| Compound | Space group | Theory | Remark | Magnetic moment [μB per atom] |
|---|---|---|---|---|
| orthorhombic NaP5 | Pnma | r2SCAN meta-GGA | - | 0.00 |
| orthorhombic Nd11Rh4Cd9 | Cmmm | r2SCAN meta-GGA | 4f moments left out; the magnetic order is undecided | 0.03 |
| orthorhombic V2RuGe | Ama2 | r2SCAN meta-GGA | - | 0.00 |
| trigonal CaMg2As2 | P-3m1 | r2SCAN meta-GGA | - | 0.00 |
| cubic GaZr3N4 | Pm-3m | r2SCAN meta-GGA | - | 0.00 |
| MnP-type PdGe | Pnma | r2SCAN meta-GGA | - | 0.00 |
| tetragonal TbCuOSe | P4/nmm | r2SCAN meta-GGA | 4f moments left out | 0.00 |
| rock-salt YAs | Fm-3m | r²SCAN+rVV10 | - | 0.00 |
| spinel CdIn2O4 | Fd-3m | HSE06 hybrid DFT | - | 0.00 |
| rock-salt ThC | Fm-3m | r2SCAN meta-GGA | - | 0.00 |
| rhombohedral Ta6Fe7 | R-3m | r2SCAN meta-GGA | - | 0.00 |
| monoclinic Sr2Co(BO3)2 | C2/m | r²SCAN+U | - | 0.00 |